Simulation summary

crystal & space group & theory & remark & energy of formation [eV per atom] & experiment \\
\hline
PbZnSeTe & P3m1 & DFT-PBE & - & -0.41 & - \\
ordered CaHf$_{0.5}$Zr$_{0.5}$O$_3$ & P4/mmm & revTPSS & doubtful: it includes the strain energy of another functional's geometry & -3.22 & - \\
TiNb$_4$C$_2$N$_3$ & R$\bar{3}$m & PET-MAD-S 1.6 (machine-learned potential) & - & -1.06 & - \\
fluorite-type CoSi$_2$ & - & DFT-PBEsol & - & -0.57 & formation enthalpy = -24.6 kcal/mol (298 K) \\
ordered In$_{0.4}$Ga$_{0.6}$P & R3m & DFT-PBEsol & - & -0.29 & - \\
Al$_3$PAsSb & P3m1 & DFT-PBE & - & -0.37 & - \\
Pb$_3$SnSeTe$_3$ & P4/mmm & DFT (LDA) & - & -0.36 & - \\
TaNbCSi & R3m & DFT-PBE & - & -0.43 & - \\
MoTi$_3$Nb$_2$N$_6$ & P4/mmm & PET-OMat-S (machine-learned potential) & - & -1.21 & - \\
PbTiO$_3$ & Imma & DFT-PBEsol & - & -2.40 & PbTiO3 (tetragonal, P4mm): formation enthalpy = -1145.2 kJ/mol (298 K) \\
In2AlAs3 & Imm2 & MACE-MPA-0 (machine-learned potential) & - & -0.31 & - \\
Si$_4$GeC$_3$ & P$\bar{4}$3m & DFT (LDA) & - & 0.19 & - \\
CdPTe$_3$ & R$\bar{3}$ & DFT-PBE & doubtful: it includes the strain energy of another functional's geometry & -0.06 & - \\
ordered Rb$_{0.5}$Na$_{0.5}$MgF$_3$ & P4/mmm & DFT-PBEsol & - & -3.25 & - \\
Nd2Mn4Ni13 & R3m & DFT-PBE & - & -0.16 & - \\
Ga$_2$AlAs$_3$ & I$\bar{4}$m2 & DFT-PBE & - & -0.39 & - \\